Computed values

Formula	Space group	Case	Method	Remark	Result	measured
cubic CaSn₃	Pm-3m	-	PBEsol	-	formation energy per atom -0.45 eV/atom	formation enthalpy = -0.4664 eV/atom
Co4Cu3	I4/mmm	-	LDA	-	electronic density of states near the Fermi level (within about 0.2 eV) 1.091 states/eV per atom; spin polarization ratio near the Fermi energy -63.21 %; max. atomic spin moment m_s 1.456 μB	-
cubic K₂ZrPoO₆	Fm-3m	-	r²SCAN	-	unit-cell edge length a 8.242 angstrom; mass density 5.628 g/cc; avg. NN distance r_NN 2.216 angstrom	-
trigonal MgZn₅S₄Se₂	P3m1	at 4 GPa	GW (G0W0@HSE06)	-	calculated E_gap 3.50 eV	-
SnGeSTe	Pm	+3% uniaxial strain along [010]	TM	-	average electron effective mass 0.24 m0	-
hexagonal Ni₂B₃	P6₃/mmc	-	MACE-MPA-0 (machine-learned potential)	doubtful: it relaxed to a cell whose proportions differ from the given one's by over 8%	compression modulus 170 GPa	-
rhombohedral FeInF₆	R-3m	-	PBEsol+DMFT	not the ground state	maximum long-time d-shell magnetic moment in the paramagnetic phase 4.777 μB; instantaneous d-shell moment (maximum over sites) 4.798 μB	-
monoclinic CaSnCl₄	C2/m	biaxially strained by +2.4% in the (100) plane	HSE06+BSE	-	refractive index at 589 nm including excitonic effects 2.207	-
rhombohedral B₅AlN₄P₂	R3	biaxially strained by -0.5% in the (0001) plane	LDA	-	calculated E_gap 2.16 eV	-
Ag2NiGeSe4	Pmn21	-	HISS	doubtful: it relaxed to a cell whose proportions differ from the given one's by over 8%	calculated E_gap 0.54 eV	-
C2H2BClF3N	P-1	at 0.5 GPa	r2SCAN+D3(BJ)	-	softest optical mode frequency at q = 0 (negative if unstable) 45.18 cm^-1	-
Tl2SrZn2S4	C2/m	-	LDA (VWN)	-	calculated E_gap 1.68 eV	-